r²SCAN gives Ti_{Fe} (15-fold site) in η-Fe5Si3 (1 in 20) a c of 4.662 Å, a mean dopant–neighbour distance over the 15 closest atoms of 2.767 Å and a volume change per atom of 1.906 %.

r²SCAN predicts that Cu2Au6In in Immm (remark: doubtful: two programs disagree under PBEsol) has a c of 9.150 Å.

r²SCAN gives Ga_{Zn} in LaPt2Zn2 in I4/mmm (25% Ga) (remark: doubtful) a c of 11.71 Å.

r²SCAN predicts that W2SO5 in P4mm (remark: doubtful) has a c of 5.311 Å.

HSE gives Y substituting for V in tetragonal scheelite BiVO4 in I41/a (25% Y) (remark: doubtful: two programs disagree under PBEsol) a c of 11.87 Å.

GGA-PBEsol predicts that HgN2 in C2/m (remark: doubtful) has a c of 7.837 Å.

r2SCAN+D3(BJ) gives PtSSe in P-3m1 (remark: doubtful) a c of 20.74 Å.

r²SCAN gives N_{O} (2-fold site) in SrBi2TiO6 in R3 (16.7% N) a c of 15.31 Å, a mean nearest-neighbor distance d_NN of the dopant site of 1.959 Å and a volume change per atom of -0.893 %.